Computed values

formula & space group & case & method & result \\
\hline
In5Sb4Bi & Imm2 & (100) surface, 4.7 Å film & AM05 & computed bandgap 1.1 eV \\
SnSi$_3$O$_8$ & Immm & neutral O vacancy defect (Vac$_\text{O}$) (site 2 of 3), simulation box of 48 atoms & r2SCAN & average nearest-neighbor outward relaxation at the defect site 0.082 angstrom; maximum host-atom displacement 0.310 angstrom \\
AuCuSn$_2$ & Pnnm & - & PBEsol & formation energy from the elements -0.2 eV per atom \\
CoNi$_3$Si$_8$ & Pmmm & - & optB88-vdW & density of states N(E) averaged over approximately E$_F$ ± 0.4 eV 0.214 states/eV per atom \\
Mg$_2$CdZnO$_4$ & Amm2 & Cd-site Ga (Ga$_\text{Cd}$), 1-in-4 replacement & r2SCAN & unit-cell parameter a 3.330 angstrom; length of lattice vector b 7.865 angstrom; unit-cell parameter c 8.067 angstrom; average bond length at the dopant site (4 nearest neighbors) 1.872 angstrom; change in average atomic volume -1.728 % \\
B$_3$AlP$_2$As$_2$ & Cm & (010) face, slab thickness = 8.5 Å & PBEsol & electron affinity 4.8 eV \\
Pd2SiGe & P21 & (001) surface, 16.1 Å film & r2SCAN & density of states N(E) averaged over approximately E$_F$ ± 0.2 eV 0.323 states/eV per atom \\
HfNb$_2$CN$_2$ & P$\bar{3}$m1 & C-site Si (Si$_\text{C}$), 1-in-4 replacement & SevenNet-l3i5 (machine-learned potential) & substitution energy E$_{sub}$ 2.2 eV \\
CuPt-ordered Ga2PAs & R3m & (11-20) surface, 7.8 Å film & HSEsol & electron affinity 3.9 eV \\
AlBNP & P$\bar{6}$m2 & - & PBE+D3(BJ) & unit-cell parameter a 3.158 angstrom; unit-cell parameter c 6.522 angstrom; density 2.440 g/cc; mean nearest-neighbor separation 1.823 angstrom; mean P–neighbor distance (3 nearest neighbors) 1.823 angstrom \\
MgLaGa & P31m & - & PBEsol & unit-cell parameter a 7.480 angstrom; unit-cell parameter c 4.582 angstrom \\
MnNiTi2O6 & R3 & - & PBE & highest spin magnetic moment among all atomic sites 3.838 Bohr magnetons \\